First-principles data

| Crystal | Space group | System | Functional | Remark | ΔEf [eV] |
|---|---|---|---|---|---|
| As₃La₂Pd₄Te | P-4m2, no. 115 | neutral arsenic-on-palladium antisite defect (site 3 of 3), 30-atom cell, chemical potentials of the pure elements | PBEsol | - | 1.6 |
| Br₆KNaTe | P312, no. 149 | neutral interstitial lithium, 27-atom cell, chemical potentials of the pure elements | PBEsol | - | -1.4 |
| BaCaS₃Zn | Cmcm, no. 63 | neutral zinc vacancy, 36-atom cell, chemical potentials of the pure elements | r2SCAN | - | 4.1 |
| Ga₂InN₆Sc₃ | Amm2, no. 38 | neutral gallium vacancy (site 2 of 2), 24-atom cell, chemical potentials of the pure elements | LDA | doubtful: it includes the strain energy of another functional's geometry | 4.8 |
| Ge₄PtSr₂Zn₃ | P-4m2, no. 115 | neutral germanium-on-zinc antisite defect (5-fold site), 30-atom cell, chemical potentials of the pure elements | HSE06 | doubtful: it includes the strain energy of another functional's geometry | 0.4 |
| Ti4Fe5Al | P4/mmm | neutral Ti vacancy (14-fold site), 40-atom cell, from the pure elements | PBEsol | - | 5.0 |
| Al₁₂Ni | Im-3, no. 204 | neutral nickel vacancy, 52-atom host supercell, Ni-rich regime | rev-vdW-DF2 | doubtful: it includes the strain energy of another functional's geometry | 1.8 |
| As₂In₈P₅Sb | Amm2, no. 38 | neutral antimony-on-indium antisite defect (site 2 of 4), 32-atom cell, chemical potentials of the pure elements | LDA | doubtful: it includes the strain energy of another functional's geometry | 1.4 |
| Ca₃Ni₈Y | Cm, no. 8 | neutral yttrium-on-calcium antisite defect (next to 3 Ca, 12 Ni and 1 Y), 36-atom cell, chemical potentials of the pure elements | PBEsol | - | -0.8 |
| BiGaGe₂Te₅ | R3m, no. 160 | neutral germanium-on-bismuth antisite defect, 36-atom cell, chemical potentials of the pure elements | HSE06 | doubtful: it includes the strain energy of another functional's geometry | 0.2 |
| Sn2Si4C3Ge3 | P1 | neutral Si vacancy (site 4 of 4), 24-atom cell, from the pure elements | r2SCAN+SOC | doubtful: it includes the strain energy of another functional's geometry | -0.2 |
| Co₇Ge₃Si₃Zr₄ | R3m, no. 160 | neutral cobalt-on-zirconium antisite defect (13-fold site), 34-atom cell, chemical potentials of the pure elements | PBEsol | - | 2.8 |
| CaPd₃Sb₄Sr₂ | P-4m2, no. 115 | neutral antimony vacancy (site 3 of 3), 30-atom cell, chemical potentials of the pure elements | PBEsol | - | 1.7 |
| Al₂As₅In₄P | P3m1, no. 156 | neutral arsenic vacancy (site 2 of 5), 36-atom cell, chemical potentials of the pure elements | MACE-MPA-0 (machine-learned potential) | - | 3.0 |
| YbZn₁₁ | I4₁/amd, no. 141 | neutral ytterbium-on-zinc antisite defect (site 1 of 3), 24-atom host supercell, Yb-rich regime | SevenNet-l3i5 (machine-learned potential) | - | -0.6 |
| B₂MnO₆Sr | R-3, no. 148 | neutral manganese interstitial, 40-atom cell, chemical potentials of the pure elements | r2SCAN | - | 1.1 |